DFT results

Calculations on Sr3VN3 in Cmcm with r²SCAN yield a volumetric mass density of 4.52 g cm⁻³ and a cohesive energy of 4.58 eV per atom.
With r2SCAN+U, we obtain for La-327 in I4/mmm a volumetric mass density of 7.13 g cm⁻³, a ΔE vs. competing phases of 10 meV atom⁻¹ and an electronic DOS g(E_F) of 0.11 per eV per atom.
Calculations on Rb2Ti2O5 in C2/m with r2SCAN+rVV10 yield a volumetric mass density of 3.92 g cm⁻³ and a cohesive energy of 5.81 eV per atom.
Calculations on MnBr2 in R-3m with r2SCAN+U+rVV10 yield a volumetric mass density of 4.41 g cm⁻³. In experiments on MnBr2 (P-3m1), the density is 4.385 g/cm³ (298 K, specific gravity 25/4 C).
Calculations on Re2Os2Pt in P6_3/mmc with r²SCAN yield a volumetric mass density of 21.75 g cm⁻³, a ΔE vs. competing phases of 65 meV atom⁻¹, a cohesive energy of 7.48 eV per atom and an electronic DOS g(E_F) of 0.71 per eV per atom.
With r²SCAN, we obtain for dhcp FeH in P63/mmc a volumetric mass density of 6.92 g cm⁻³, a ΔE vs. competing phases of 71 meV atom⁻¹, a cohesive energy of 3.43 eV per atom and an electronic DOS g(E_F) of 0.48 per eV per atom.
Calculations on dicesium hexachloroiridate in I4/mmm with r²SCAN yield a volumetric mass density of 4.05 g cm⁻³, a ΔE vs. competing phases of -139 meV atom⁻¹ and a cohesive energy of 3.30 eV per atom.
Calculations on Mn2Cr4Te7Se in R3m with r²SCAN yield a volumetric mass density of 5.76 g cm⁻³, a ΔE vs. competing phases of 9 meV atom⁻¹, a cohesive energy of 3.32 eV per atom and an electronic DOS g(E_F) of 0.05 per eV per atom.
With r2SCAN+rVV10, we obtain for Re3Se2Br5 in R3 a volumetric mass density of 6.23 g cm⁻³, a ΔE vs. competing phases of 48 meV atom⁻¹ and a cohesive energy of 4.15 eV per atom.
Calculations on Co4Be in P-3m1 with r²SCAN yield a volumetric mass density of 7.99 g cm⁻³, a ΔE vs. competing phases of 69 meV atom⁻¹, a cohesive energy of 4.55 eV per atom and an electronic DOS g(E_F) of 0.34 per eV per atom.
Calculations on dilithium hexafluorozirconate in P-31m with PBE yield a volumetric mass density of 3.49 g cm⁻³, a ΔE vs. competing phases of -18 meV atom⁻¹ and a cohesive energy of 5.24 eV per atom.
With r²SCAN, we obtain for PdAu2In3 in Cmcm a volumetric mass density of 11.58 g cm⁻³, a cohesive energy of 3.36 eV per atom and an electronic DOS g(E_F) of 0.321 per eV per atom.
With optB86b-vdW, we obtain for CaBiO2Br in Cmcm a volumetric mass density of 6.12 g cm⁻³.
Calculations on MnGaO2(OH)·H2O in Pc with r2SCAN+U+rVV10 yield a volumetric mass density of 3.66 g cm⁻³ and a ΔE vs. competing phases of 74 meV atom⁻¹.
With r²SCAN, we obtain for ordered Cs0.75Rb0.25Pb in Pmn2_1 a volumetric mass density of 5.43 g cm⁻³, a ΔE vs. competing phases of 19 meV atom⁻¹ and a cohesive energy of 2.13 eV per atom.
Calculations on bismuth iron oxide in Pbam with PBE+U yield a volumetric mass density of 7.66 g cm⁻³. Experiment gives BiFeO3 (perovskite, R3c) a density of 8.331 g/cm³ (from unit-cell volume).
Calculations on CsAuP2 in C2/m with r2SCAN+rVV10 yield a volumetric mass density of 5.68 g cm⁻³, a cohesive energy of 3.31 eV per atom and an electronic DOS g(E_F) of 0.078 per eV per atom.
With r2SCAN+D4, we obtain for (SOCl2)(POCl3) in P2_1 a volumetric mass density of 1.99 g cm⁻³ and a ΔE vs. competing phases of 13 meV atom⁻¹.
Calculations on ThZrCl8 in I-4m2 with r2SCAN+rVV10 yield a volumetric mass density of 4.06 g cm⁻³, a ΔE vs. competing phases of 59 meV atom⁻¹ and a cohesive energy of 4.60 eV per atom.
With PBE, we obtain for IrPS in Pca2_1 a volumetric mass density of 9.19 g cm⁻³, a ΔE vs. competing phases of -182 meV atom⁻¹ and a cohesive energy of 5.39 eV per atom. As measured, IrPS (pyrite type) has a density of 9.4 g/cm³ (298 K, X-ray density).
Calculations on TlCoMn2O6 in P-31m with r²SCAN yield a volumetric mass density of 5.67 g cm⁻³ and a cohesive energy of 4.73 eV per atom.
With r2SCAN+U, we obtain for GaCrO2 in R-3m a volumetric mass density of 5.68 g cm⁻³, a ΔE vs. competing phases of 98 meV atom⁻¹ and an electronic DOS g(E_F) of 0.04 per eV per atom.
With r²SCAN, we obtain for PbHf(BO3)2 in R-3 a volumetric mass density of 6.80 g cm⁻³, a ΔE vs. competing phases of -4 meV atom⁻¹ and a cohesive energy of 6.59 eV per atom.
Calculations on NaPd2H2 in P6/mmm with r²SCAN yield a volumetric mass density of 6.26 g cm⁻³, a ΔE vs. competing phases of 141 meV atom⁻¹, a cohesive energy of 2.89 eV per atom and an electronic DOS g(E_F) of 0.26 per eV per atom.
With r2SCAN+U, we obtain for Rb2CaVF6 in Fm-3m a volumetric mass density of 3.90 g cm⁻³ and a ΔE vs. competing phases of -6 meV atom⁻¹.
Calculations on MgMnTi2O6 in R3 with r2SCAN+U yield a volumetric mass density of 4.25 g cm⁻³ and a ΔE vs. competing phases of 3 meV atom⁻¹.
Calculations on BaVO2 in P4/mmm with r2SCAN+U yield a volumetric mass density of 5.81 g cm⁻³ and a ΔE vs. competing phases of 140 meV atom⁻¹.
With r²SCAN, we obtain for ScRh3B in P4/m a volumetric mass density of 8.76 g cm⁻³, a ΔE vs. competing phases of 74 meV atom⁻¹, a cohesive energy of 6.04 eV per atom and an electronic DOS g(E_F) of 0.47 per eV per atom.
Calculations on LiYTe2 in Pnma with r²SCAN yield a volumetric mass density of 5.02 g cm⁻³ and a cohesive energy of 4.08 eV per atom.
Calculations on MoSCl in F-43m with PBE yield a volumetric mass density of 4.61 g cm⁻³, a ΔE vs. competing phases of 28 meV atom⁻¹ and a cohesive energy of 4.52 eV per atom.
Calculations on GdVC2 in P6_3/mmc with r²SCAN yield a volumetric mass density of 7.80 g cm⁻³, a cohesive energy of 6.45 eV per atom and an electronic DOS g(E_F) of 0.32 per eV per atom.
With r²SCAN, we obtain for CrCoBe4 in F-43m a volumetric mass density of 4.64 g cm⁻³, a cohesive energy of 4.11 eV per atom and an electronic DOS g(E_F) of 0.23 per eV per atom.